Simulation summary

Crystal & Symmetry & Theory & Result \\
\hline
GaP3O9 (gallium metaphosphate) & Cc, #9 & DFT-r2SCAN & mean Bader charge (Ga) 2.18 e; mean Bader charge (P) 3.92 e; mean Bader charge (O) -1.55 e \\
NiSc3Si3 & Pnma, #62 & DFT-r2SCAN & mean Bader charge (Sc) 1.49 e; mean Bader charge (Ni) -0.78 e; mean Bader charge (Si) -1.23 e \\
Hf6Co7Al16 & Fm-3m & DFT-r2SCAN & mean Bader charge (Hf) 1.16 e; mean Bader charge (Co) -3.54 e; mean Bader charge (Al) 1.11 e \\
Eu2GeNi4Si3 & P4mm, #99 & DFT-r2SCAN & mean Bader charge (Eu) 1.38 e; mean Bader charge (Ni) -0.46 e; mean Bader charge (Ge) -0.45 e; mean Bader charge (Si) -0.15 e \\
AgBe4O7Sb & P63mc, #186 & DFT-r2SCAN & mean Bader charge (Ag) 0.70 e; mean Bader charge (Be) 1.76 e; mean Bader charge (Sb) 3.13 e; mean Bader charge (O) -1.55 e \\
Hf6MnSn2 & P-62m, #189 & DFT-r2SCAN & mean Bader charge (Hf) 0.95 e; mean Bader charge (Mn) -2.07 e; mean Bader charge (Sn) -1.81 e \\
LiLuSe2 & R-3m & DFT-r2SCAN & mean Bader charge (Li) 0.91 e; mean Bader charge (Lu) 1.92 e; mean Bader charge (Se) -1.41 e \\
Rb2BiWO4(PO4) & Ibca & DFT-r2SCAN & mean Bader charge (Rb) 0.90 e; mean Bader charge (Bi) 2.15 e; mean Bader charge (W) 2.91 e; mean Bader charge (P) 3.86 e; mean Bader charge (O) -1.34 e \\
Al2MnPd9 & P4/mmm, #123 & DFT-r2SCAN & mean Bader charge (Mn) 0.97 e; mean Bader charge (Pd) -0.50 e; mean Bader charge (Al) 1.76 e \\
O3TiV & R3c, #161 & r2SCAN+U & mean Bader charge (Ti) 2.28 e; mean Bader charge (V) 1.67 e; mean Bader charge (O) -1.32 e \\
Cu2SY4 & C2/m, #12 & DFT-r2SCAN & mean Bader charge (Y) 1.36 e; mean Bader charge (Cu) -1.82 e; mean Bader charge (S) -1.79 e \\
FePd6Pt3 & P21/m, #11 & DFT-r2SCAN & mean Bader charge (Fe) 0.84 e; mean Bader charge (Pd) -0.05 e; mean Bader charge (Pt) -0.18 e \\
C26H24CdF2N8O10 & P-1 & r2SCAN+rVV10 & mean Bader charge (Cd) 1.40 e; mean Bader charge (C) 0.65 e; mean Bader charge (O) -1.27 e; mean Bader charge (N) -1.32 e; mean Bader charge (H) 0.27 e; mean Bader charge (F) -0.68 e \\
Au4Ba3Ca2Zn2 & P-3m1, #164 & DFT-r2SCAN & mean Bader charge (Ba) 1.26 e; mean Bader charge (Ca) 1.27 e; mean Bader charge (Au) -1.53 e; mean Bader charge (Zn) -0.10 e \\
La4S3Te2 & Cmce, #64 & r2SCAN+rVV10 & mean Bader charge (La) 1.66 e; mean Bader charge (Te) -1.20 e; mean Bader charge (S) -1.41 e \\
RhPt9In2 & P4/mmm & DFT-r2SCAN & mean Bader charge (Rh) 0.34 e; mean Bader charge (Pt) -0.29 e; mean Bader charge (In) 1.15 e \\
TlSrIO6 & P-31c & DFT-r2SCAN & mean Bader charge (Tl) 1.69 e; mean Bader charge (Sr) 1.72 e; mean Bader charge (I) 3.62 e; mean Bader charge (O) -1.17 e \\
Sr2NiCu3Si2 & P3m1 & DFT-r2SCAN & mean Bader charge (Sr) 1.35 e; mean Bader charge (Ni) -0.62 e; mean Bader charge (Cu) -0.42 e; mean Bader charge (Si) -0.40 e \\
HfMgZr2 & R-3m, #166 & DFT-r2SCAN & mean Bader charge (Mg) 0.96 e; mean Bader charge (Hf) 0.14 e; mean Bader charge (Zr) -0.52 e \\
CoMn6Ru5 & Immm, #71 & DFT-r2SCAN & mean Bader charge (Mn) 0.66 e; mean Bader charge (Co) -0.35 e; mean Bader charge (Ru) -0.72 e \\
CoMoO6Sr2 & Fm-3m, #225 & r2SCAN+U & mean Bader charge (Sr) 1.65 e; mean Bader charge (Co) 1.46 e; mean Bader charge (Mo) 2.89 e; mean Bader charge (O) -1.28 e \\
Cl6CoCs4 & Cc, #9 & r2SCAN+U+rVV10 & mean Bader charge (Cs) 0.86 e; mean Bader charge (Co) 1.19 e; mean Bader charge (Cl) -0.77 e \\
SiTe2Zr6 & P-62m, #189 & DFT-r2SCAN & mean Bader charge (Zr) 0.94 e; mean Bader charge (Si) -2.14 e; mean Bader charge (Te) -1.74 e \\
Ag2AuCsTe2 & C2/m, #12 & r2SCAN+rVV10 & mean Bader charge (Cs) 0.76 e; mean Bader charge (Ag) 0.16 e; mean Bader charge (Au) -0.22 e; mean Bader charge (Te) -0.43 e \\